Calculated properties

Formula	Space group	Case	Theory	Remark	Surface energy [J/m²]
GdSc23Te12Se24	Pmm2	(011) surface	r²SCAN+rVV10	may be polar	0.65
Ca2MgCu2 intermetallic	Immm	(1 0 0) surface	r2SCAN	-	0.74
NdMgNi4 intermetallic	F-43m	(3 3 1) surface	r2SCAN	-	1.68
MnIn23As7TeSe24(1 0 -1) surface	Cm	-	r²SCAN+rVV10	-	0.56
Mn6SiB2(1 1 0) surface	Immm	-	r2SCAN	-	2.20
rock-salt ThS(1 0 0) surface	-	-	r²SCAN+rVV10	-	1.17
KGaTe2	I4/mcm	(100) surface	r²SCAN+rVV10	-	0.33
niobium molybdenum oxide (NbMo2O3)	P4/mmm	(1 0 0) surface	PBEsol	-	1.78